DFT results

## amorphous silicon nitride with excess silicon and 13 at.% incorporated H (SiN:H, simulated as Si52N56H16), reaction Si-N + H2O → Si-OH + H-N of one molecule with one Si-N bond, at one 1.75 Å bond picked as typical, with the attacked Si bonded to 1 H and 3 N, and the leaving N to 3 Si at angles of 108° and 125° to the bond, at the transition state
r2SCAN+rVV10 results
remark: the glass is a bond-switching model; the attacked bond doesn't fully break
imaginary frequency (rest of the glass fixed): 724 1/cm
internuclear distance r between the attacked silicon and the leaving nitrogen: 1.88 Å
Si(attacked)–O(molecule) distance: 1.96 Å
distance d(O–H) between the molecule's O and the H being transferred: 1.36 Å
N···H distance (leaving atom to transferred atom): 1.18 Å

## OSG (SiCOH) with two methyl groups per three Si atoms (modeled as Si27C18O45H54), reaction Si-O + CH3OH → Si-OCH3 + H-O of one molecule with one Si-O bond, transition state for one 1.63 Å Si–O bond chosen for a low TS energy, attacked Si bonded to 4 O, leaving O bonded to 2 Si with a bond angle of 134°
r2SCAN+rVV10 results
remark: the glass is a bond-switching model
imaginary frequency (rest of the glass fixed): 637 1/cm
internuclear distance r between the attacked silicon and the leaving oxygen: 1.92 Å
Si(attacked)–O(molecule) distance: 1.80 Å
distance d(O–H) between the molecule's O and the H being transferred: 1.31 Å
O···H distance (leaving atom to transferred atom): 1.12 Å

## Si40C44H60 model of a-SiC:H at 42 at% H, reaction Si-H + NH3 → Si-NH2 + H2 of one molecule with one Si-H bond, at one 1.49 Å bond picked as typical, with the attacked Si bonded to 1 H, 2 C and 1 Si, and the leaving H to 1 Si, at the transition state
r2SCAN+rVV10 results
remark: the glass is a bond-switching model
imaginary frequency (rest of the glass fixed): 1346 1/cm
internuclear distance r between the attacked silicon and the leaving hydrogen: 1.82 Å
Si(attacked)–N(molecule) distance: 1.88 Å
distance d(N–H) between the molecule's N and the H being transferred: 1.28 Å
separation between the leaving and transferred hydrogen atoms: 1.04 Å

## organosilica glass (SiCOH) with Si:CH3 = 3:1 (model composition Si30C10O55H30), reaction Si-O + H2 → Si-H + H-O of one molecule with one Si-O bond, transition structure for scission of a representative 1.61 Å bond in a 142° Si–O–Si bridge, target Si bound to 4 O, departing O to 2 Si
r2SCAN+rVV10 results
remark: the glass is a bond-switching model
imaginary frequency (rest of the glass fixed): 896 1/cm
internuclear distance r between the attacked silicon and the leaving oxygen: 1.81 Å
distance of the molecule's attacking hydrogen atom from the attacked silicon atom: 1.67 Å
distance between the molecule's attacking and transferred hydrogen atoms: 1.19 Å
O···H distance (leaving atom to transferred atom): 1.09 Å

## hydrogenated amorphous silicon carbonitride (SiCN:H) with 39% H (modelled as Si36N22C28H54), reaction Si-N + H2S → Si-SH + H-N of one molecule with one Si-N bond, at one 1.81 Å bond picked as typical, with the attacked Si bonded to 1 H, 1 N and 2 C, and the leaving N to 3 Si at angles of 109° and 123° to the bond, at the transition state
r2SCAN+rVV10 results
remark: the glass is a bond-switching model
imaginary frequency (rest of the glass fixed): 975 1/cm
internuclear distance r between the attacked silicon and the leaving nitrogen: 1.88 Å
Si(attacked)–S(molecule) distance: 3.12 Å
distance d(S–H) between the molecule's S and the H being transferred: 1.73 Å
N···H distance (leaving atom to transferred atom): 1.29 Å

## borophosphosilicate glass with three B and two P to 14 Si (modelled as Si28B6P4O75), reaction P=O + NH3 → P(NH2)-OH of one molecule with one P=O bond, at one 1.45 Å bond picked as typical, with the attacked P bonded to O at 1.45, O at 1.57, O at 1.57 and O at 1.60 Å, and the double bond's O to 1 P, at the transition state
r2SCAN+rVV10 results
remark: the glass is a bond-switching model
imaginary frequency (rest of the glass fixed): 1336 1/cm
distance from the attacked P to the double bond's O: 1.55 Å
P(attacked)–N(molecule) distance: 1.82 Å
distance d(N–H) between the molecule's N and the H being transferred: 1.31 Å
distance from the double bond's O to the transferred H: 1.23 Å

## Si2N2O glass, reaction Si-O + HCl → Si-Cl + H-O of one molecule with one Si-O bond, transition state of attack on Si bonded to 3 O and 1 N at one representative 1.6 Å bond, displacing O bonded to 2 Si at 145° to that bond
r2SCAN+rVV10 results
remark: a learned potential made the glass; other bonds change too; the attacked bond doesn't fully break
imaginary frequency (rest of the glass fixed): 570 1/cm
internuclear distance r between the attacked silicon and the leaving oxygen: 1.73 Å
Si(attacked)–Cl(molecule) distance: 3.21 Å
distance d(Cl–H) between the molecule's Cl and the H being transferred: 2.88 Å
O···H distance (leaving atom to transferred atom): 0.97 Å

## SiO2 glass, reaction Si-O + HF → Si-F + H-O of one molecule with one Si-O bond, transition state for one 1.63 Å Si–O bond chosen for a low TS energy, attacked Si bonded to 4 O, leaving O bonded to 2 Si with a bond angle of 125°
r2SCAN+rVV10 results
remark: a learned potential made the glass
imaginary frequency (rest of the glass fixed): 514 1/cm
internuclear distance r between the attacked silicon and the leaving oxygen: 1.78 Å
Si(attacked)–F(molecule) distance: 1.94 Å
distance d(F–H) between the molecule's F and the H being transferred: 1.18 Å
O···H distance (leaving atom to transferred atom): 1.19 Å

## hydrogenated a-Si containing 10 atomic percent hydrogen (represented by H12Si108), reaction Si-Si + H2O → Si-OH + H-Si of one molecule with one Si-Si bond, at one 2.45 Å bond picked for a low transition state, with the attacked Si bonded to 1 H and 3 Si, and the leaving Si to 4 Si at angles of 109°, 119° and 122° to the bond, at the transition state
r2SCAN+rVV10 results
remark: a learned potential made the glass
imaginary frequency (rest of the glass fixed): 158 1/cm
attacked silicon to leaving silicon distance: 3.02 Å
Si(attacked)–O(molecule) distance: 1.83 Å
distance d(O–H) between the molecule's O and the H being transferred: 1.03 Å
Si···H distance (leaving atom to transferred atom): 2.24 Å

## SiOCN (amorphous, 11 at% H, model formula Si40O40N18C10H14), reaction Si-N + HF → Si-F + H-N of one molecule with one Si-N bond, at one 1.73 Å bond picked for a low transition state, with the attacked Si bonded to 3 O and 1 N, and the leaving N to 1 H and 2 Si at angles of 116° and 116° to the bond, at the transition state
r2SCAN+rVV10 results
remark: the glass is a bond-switching model; the highest of 2 saddles
imaginary frequency (rest of the glass fixed): 136 1/cm
internuclear distance r between the attacked silicon and the leaving nitrogen: 1.86 Å
Si(attacked)–F(molecule) distance: 2.25 Å
distance d(F–H) between the molecule's F and the H being transferred: 1.72 Å
N···H distance (leaving atom to transferred atom): 1.04 Å

## Si22C22O33H66 model of organosilicate glass (SiCOH) with a methyl-to-silicon ratio of 1, reaction Si-O + H2 → Si-H + H-O of one molecule with one Si-O bond, transition state of attack on Si bonded to 3 O and 1 C at one representative 1.63 Å bond, displacing O bonded to 2 Si at 148° to that bond
r2SCAN+rVV10 results
remark: the glass is a bond-switching model
imaginary frequency (rest of the glass fixed): 513 1/cm
internuclear distance r between the attacked silicon and the leaving oxygen: 1.92 Å
distance of the molecule's attacking hydrogen atom from the attacked silicon atom: 1.68 Å
distance between the molecule's attacking and transferred hydrogen atoms: 1.21 Å
O···H distance (leaving atom to transferred atom): 1.08 Å

## a-SiO2 with OH:Si = 1:6 (Si36O75H6 cell), reaction Si-OH + HF → Si-F + H2O of one molecule with one Si-OH bond, at one 1.61 Å bond picked as typical, with the attacked Si bonded to 4 O, and the leaving O to 1 H and 1 Si at an angle of 127° to the bond, at the transition state
r2SCAN+rVV10 results
remark: the glass is a bond-switching model; the highest of 2 saddles
imaginary frequency (rest of the glass fixed): 425 1/cm
internuclear distance r between the attacked silicon and the leaving oxygen: 1.74 Å
Si(attacked)–F(molecule) distance: 2.01 Å
distance d(F–H) between the molecule's F and the H being transferred: 1.31 Å
O···H distance (leaving atom to transferred atom): 1.09 Å